- Mo4W2Ta (I4mm): vdW-DF2 mean density of states in a window of roughly ±0.2 eV centred on E_F 0.416 states/eV per atom
- GaZn3O4 (I-42m), neutral H interstitial defect (H_{i}), 32-atom cell, from the pure elements: LDA (remark: doubtful: it includes the strain energy of another functional's geometry) defect formation energy 0.18 eV
- ordered Cd0.2Zn0.8S0.4Te0.6(010) surface (Cm), 8.3 Å film: HISS theoretical energy band gap 3.16 eV
- TaVCrC2 (R3m): HSE06 mean density of states in a window of roughly ±0.2 eV centred on E_F 0.548 states/eV per atom